DFT results

DFT (PBEsol) run on (110)-oriented silicon with hydrogen surface termination outside the reaction site, band of the Si-H stretch of SiH bonded to two Cl and Si (one mode per cell) at the reacting site after the step SiH2Cl2(g) → SiHCl2* + H* (at two bonded surface atoms (bare Si and bare Si)), 1.3 nm² surface cell (remark: not checked against measurements; the product may have lower forms) finished: infrared intensity (per cell, field normal to the surface) = 0.1 km/mol
DFT (PBEsol) run on α-cristobalite SiO2(101) surface with 4.9 single silanol groups per nm², band of the antisymmetric C-H stretch of CH2 bonded to two C (mixed with the antisymmetric C-H stretch of CH3 bonded to C; one mode per cell) at the reacting site after the step O-H* + Si(nPr)(OMe)3 → O-Si(nPr)(OMe)2* + MeOH, 1.6 nm² surface cell (remark: not checked against measurements; the product may have lower forms) finished: infrared intensity (per cell, field normal to the surface) = 0.6 km/mol